First-principles data

At the PBEsol + Boltzmann transport level, fcc Ir(111) with one adsorbed Al atom per cell (102 Å² surface cell) (remark: the same calculation in r2SCAN missed its lab check) shows a surface diffuseness 1 − p (0 = fully specular) of 0.685, a surface-scattering contribution to the resistivity–thickness product per surface, thick-film limit of 4.03 μΩ cm nm, a diffuse electron scattering cross section per defect of 15.3 Å² and a Δ(ρt)/nd with nd in nm⁻² (clean surface as reference) of 0.90 μΩ cm nm. According to PBEsol + spin-orbit coupling + Boltzmann transport, bcc-W(110) + 1 F adatom/cell (surface unit cell of area 114 Å²) (remark: the same calculation in r2SCAN missed its lab check) has a surface diffuseness 1 − p (0 = fully specular) of 0.275, a current-direction-averaged slope of film resistivity versus inverse thickness per surface, thick-film limit of 4.33 μΩ cm nm, a resistivity increase due to surface scattering times film thickness, per surface, for thick films carrying current along [001] of 4.72 μΩ cm nm, a resistivity increase due to surface scattering times film thickness, per surface, for thick films carrying current along [1-10] of 3.94 μΩ cm nm, a diffuse electron scattering cross section per defect of 23.6 Å² and a Δ(ρt)/nd with nd in nm⁻² (clean surface as reference) of 3.72 μΩ cm nm.